{"formula": "Ge2SbS3", "sg": "P21/m", "case": "at 300 K", "xc": "r²SCAN+rVV10", "frequency at 50% cumulative lattice thermal conductivity for 100 nm grains [1/cm]": 60, "frequency at 90% cumulative lattice thermal conductivity for 100 nm grains [1/cm]": 130}